Computed values

Mo3TaTi2 in Cmm2, No. 35 by PET-OMAD-S (machine-learned potential) => formation energy from the elements -0.05 eV/atom
Cu3Pd in I4/mmm, No. 139 by DFT (LDA) => formation energy from the elements -0.08 eV/atom
In5Sb3Te3 in Pmm2 by rMS-RPBEl => formation energy from the elements -0.20 eV/atom
Ga2Sc2YN5 in I4/mmm, No. 139 by optB86b-vdW (remark: doubtful: it includes the strain energy of another functional's geometry) => formation energy from the elements -1.20 eV/atom